Calculated properties

Task: estimate the scalar-relativistic LDA result for a single gas-phase pair of neutral Pt atoms (lowest electronic state found, classical scattering by the repulsive part of the potential, by centre-of-mass energy) (remark: not checked against measurements).
Answer: MTCS at 100 eV 5.49 Å², MTCS at 300 eV 3.74 Å², MTCS at 1000 eV 2.27 Å² and MTCS at 3000 eV 1.34 Å²

Q: What does scalar-relativistic LDA give for the Mg + W system (two neutral atoms in free space) (lowest electronic state found, classical scattering by the repulsive part of the potential, by centre-of-mass energy) (remark: not checked against measurements)?
A: The MTCS at 100 eV is 3.78 Å², the MTCS at 300 eV is 2.24 Å², the MTCS at 1000 eV is 1.14 Å² and the MTCS at 3000 eV is 0.577 Å².

Task: estimate the scalar-relativistic LDA result for the P + Ba system (two neutral atoms in free space) (lowest electronic state found, classical scattering by the repulsive part of the potential, by centre-of-mass energy) (remark: not checked against measurements).
Answer: MTCS at 100 eV 4.64 Å², MTCS at 300 eV 2.72 Å², MTCS at 1000 eV 1.32 Å² and MTCS at 3000 eV 0.631 Å²

Q: What does scalar-relativistic LDA give for a single gas-phase pair of neutral Ca atoms (lowest electronic state found, classical scattering by the repulsive part of the potential, by centre-of-mass energy) (remark: not checked against measurements)?
A: The MTCS at 100 eV is 3.57 Å², the MTCS at 300 eV is 1.99 Å², the MTCS at 1000 eV is 0.953 Å² and the MTCS at 3000 eV is 0.425 Å².

Q: What does scalar-relativistic r²SCAN give for the K + Pd system (two neutral atoms in free space) (lowest electronic state found, classical scattering by the repulsive part of the potential, by centre-of-mass energy) (remark: not checked against measurements)?
A: The MTCS at 100 eV is 3.89 Å², the MTCS at 300 eV is 2.42 Å², the MTCS at 1000 eV is 1.33 Å² and the MTCS at 3000 eV is 0.657 Å².

Task: estimate the scalar-relativistic PBE0 result for the B + Ne system (two neutral atoms in free space) (lowest electronic state found, classical scattering by the repulsive part of the potential, by centre-of-mass energy) (remark: not checked against measurements).
Answer: MTCS at 100 eV 1.28 Å², MTCS at 300 eV 0.671 Å², MTCS at 1000 eV 0.246 Å² and MTCS at 3000 eV 0.0793 Å²

Q: What does scalar-relativistic PBE0 give for an isolated pair of neutral K and In atoms (lowest electronic state found, classical scattering by the repulsive part of the potential, by centre-of-mass energy) (remark: not checked against measurements)?
A: The MTCS at 100 eV is 4.51 Å², the MTCS at 300 eV is 2.64 Å², the MTCS at 1000 eV is 1.38 Å² and the MTCS at 3000 eV is 0.684 Å².

Q: What does scalar-relativistic r²SCAN give for the Xe + Bi system (two neutral atoms in free space) (lowest electronic state found, classical scattering by the repulsive part of the potential, by centre-of-mass energy) (remark: not checked against measurements)?
A: The MTCS at 100 eV is 6.66 Å², the MTCS at 300 eV is 4.21 Å², the MTCS at 1000 eV is 2.41 Å² and the MTCS at 3000 eV is 1.33 Å².

Task: estimate the scalar-relativistic MP2 result for the Cd + Sb system (two neutral atoms in free space) (lowest electronic state found, classical scattering by the repulsive part of the potential, by centre-of-mass energy) (remark: not checked against measurements).
Answer: MTCS at 100 eV 5.42 Å² and MTCS at 300 eV 3.58 Å²

Task: estimate the scalar-relativistic MP2 result for the Cu + Kr system (two neutral atoms in free space) (lowest electronic state found, classical scattering by the repulsive part of the potential, by centre-of-mass energy) (remark: not checked against measurements).
Answer: MTCS at 100 eV 3.77 Å², MTCS at 300 eV 2.37 Å², MTCS at 1000 eV 1.35 Å² and MTCS at 3000 eV 0.694 Å²

Task: estimate the scalar-relativistic LDA result for the P + Xe system (two neutral atoms in free space) (lowest electronic state found, classical scattering by the repulsive part of the potential, by centre-of-mass energy) (remark: not checked against measurements).
Answer: MTCS at 100 eV 4.66 Å², MTCS at 300 eV 2.68 Å², MTCS at 1000 eV 1.33 Å² and MTCS at 3000 eV 0.629 Å²

Q: What does scalar-relativistic Hartree-Fock give for the K + Br system (two neutral atoms in free space) (lowest electronic state found, classical scattering by the repulsive part of the potential, by centre-of-mass energy) (remark: not checked against measurements)?
A: The MTCS at 100 eV is 4.36 Å², the MTCS at 300 eV is 2.48 Å², the MTCS at 1000 eV is 1.17 Å² and the MTCS at 3000 eV is 0.567 Å².

Task: estimate the scalar-relativistic ωB97M-V result for the Tc + W system (two neutral atoms in free space) (lowest electronic state found, classical scattering by the repulsive part of the potential, by centre-of-mass energy) (remark: not checked against measurements).
Answer: MTCS at 100 eV 4.62 Å², MTCS at 300 eV 3.19 Å², MTCS at 1000 eV 1.92 Å² and MTCS at 3000 eV 1.08 Å²

Task: estimate the scalar-relativistic Hartree-Fock result for an isolated pair of neutral Ar and Y atoms (lowest electronic state found, classical scattering by the repulsive part of the potential, by centre-of-mass energy) (remark: not checked against measurements).
Answer: MTCS at 100 eV 4.52 Å², MTCS at 300 eV 2.57 Å², MTCS at 1000 eV 1.23 Å² and MTCS at 3000 eV 0.586 Å²

Q: What does scalar-relativistic ωB97M-V give for the Sn + Os system (two neutral atoms in free space) (lowest electronic state found, classical scattering by the repulsive part of the potential, by centre-of-mass energy) (remark: not checked against measurements)?
A: The MTCS at 100 eV is 5.59 Å², the MTCS at 300 eV is 3.65 Å², the MTCS at 1000 eV is 2.11 Å² and the MTCS at 3000 eV is 1.19 Å².

Q: What does scalar-relativistic ωB97M-V give for the As + I system (two neutral atoms in free space) (lowest electronic state found, classical scattering by the repulsive part of the potential, by centre-of-mass energy) (remark: not checked against measurements)?
A: The MTCS at 100 eV is 5.06 Å², the MTCS at 300 eV is 3.13 Å², the MTCS at 1000 eV is 1.73 Å² and the MTCS at 3000 eV is 0.904 Å².

Q: What does scalar-relativistic LDA give for an isolated pair of neutral Al and Re atoms (lowest electronic state found, classical scattering by the repulsive part of the potential, by centre-of-mass energy) (remark: not checked against measurements)?
A: The MTCS at 100 eV is 3.83 Å², the MTCS at 300 eV is 2.34 Å², the MTCS at 1000 eV is 1.21 Å² and the MTCS at 3000 eV is 0.614 Å².

Task: estimate the scalar-relativistic LDA result for an isolated pair of neutral Be and Pd atoms (lowest electronic state found, classical scattering by the repulsive part of the potential, by centre-of-mass energy) (remark: not checked against measurements).
Answer: MTCS at 100 eV 2.16 Å², MTCS at 300 eV 1.21 Å², MTCS at 1000 eV 0.543 Å² and MTCS at 3000 eV 0.229 Å²

Task: estimate the scalar-relativistic MP2 result for the Li + Sc system (two neutral atoms in free space) (lowest electronic state found, classical scattering by the repulsive part of the potential, by centre-of-mass energy) (remark: not checked against measurements).
Answer: MTCS at 100 eV 1.66 Å², MTCS at 300 eV 0.759 Å², MTCS at 1000 eV 0.292 Å² and MTCS at 3000 eV 0.0999 Å²

Q: What does scalar-relativistic LDA give for the Cs + W system (two neutral atoms in free space) (lowest electronic state found, classical scattering by the repulsive part of the potential, by centre-of-mass energy) (remark: not checked against measurements)?
A: The MTCS at 100 eV is 5.83 Å², the MTCS at 300 eV is 3.77 Å², the MTCS at 1000 eV is 2.16 Å² and the MTCS at 3000 eV is 1.22 Å².

Task: estimate the scalar-relativistic r²SCAN result for the Ge + Hf system (two neutral atoms in free space) (lowest electronic state found, classical scattering by the repulsive part of the potential, by centre-of-mass energy) (remark: not checked against measurements).
Answer: MTCS at 100 eV 4.54 Å², MTCS at 300 eV 2.91 Å², MTCS at 1000 eV 1.65 Å² and MTCS at 3000 eV 0.927 Å²

Task: estimate the scalar-relativistic ωB97M-V result for the Fe + Pt system (two neutral atoms in free space) (lowest electronic state found, classical scattering by the repulsive part of the potential, by centre-of-mass energy) (remark: not checked against measurements).
Answer: MTCS at 100 eV 4.16 Å², MTCS at 300 eV 2.71 Å², MTCS at 1000 eV 1.58 Å² and MTCS at 3000 eV 0.885 Å²

Q: What does scalar-relativistic PBE0 give for the C + V system (two neutral atoms in free space) (lowest electronic state found, classical scattering by the repulsive part of the potential, by centre-of-mass energy) (remark: not checked against measurements)?
A: The MTCS at 100 eV is 1.85 Å², the MTCS at 300 eV is 1.08 Å², the MTCS at 1000 eV is 0.479 Å² and the MTCS at 3000 eV is 0.191 Å².

Q: What does scalar-relativistic PBE0 give for an isolated pair of neutral Sc and Co atoms (lowest electronic state found, classical scattering by the repulsive part of the potential, by centre-of-mass energy) (remark: not checked against measurements)?
A: The MTCS at 100 eV is 2.86 Å², the MTCS at 300 eV is 1.79 Å², the MTCS at 1000 eV is 0.991 Å² and the MTCS at 3000 eV is 0.496 Å².